We ran DD-PBE0 on HSE06 geometries on W replacing Hf in ferroelectric orthorhombic hafnium(IV) oxide (charge -3, spin 1/2, about C1 symmetry, nucleus: Hf with 7 O at 2.04 to 2.51 Å, 2.94 Å from the atom with the most spin) (remark: hardly checked against measurements for such a metal; the electron may be partly the host's own; the isotropic part lacks core polarization) and found that its isotropic hyperfine coupling constant of ¹⁷⁷Hf is -11.8 MHz and its ¹⁷⁷Hf anisotropic hyperfine parameter b (A∥ = a + 2b) is 0.78 MHz.